DFT results

| Crystal | Functional | Remark | Thermochemical threshold energy at 0 K [eV] |
|---|---|---|---|
| the gas-phase ion-pair formation e⁻ + S(NH2)2 → H2NS⁺ + NH2⁻ + e⁻ | CCSD(T)//ωB97X-D3(BJ) | not checked against measurements | 10.39 |
| reaction MoCl(CO)2(g) + e⁻ → MoCl(CO)⁻(g) + CO(g) | CCSD(T)//ωB97X-D3(BJ) | not checked against measurements; a ground state's spin is unsure | -0.25 |
| polar dissociation of an isolated Ru(CO)(N2) molecule to Ru(N2)⁻ and CO⁺ by electron impact | B2GP-PLYP-D3(BJ)//ωB97X-D3(BJ) | not checked against measurements | 15.44 |
| the gas-phase dissociative electron attachment e⁻ + Re(O)H → ReH⁻ + O | ωB97M-V//ωB97X-D3(BJ) | not checked against measurements; includes a large, rough spin-orbit shift; a ground state's spin is unsure | 5.45 |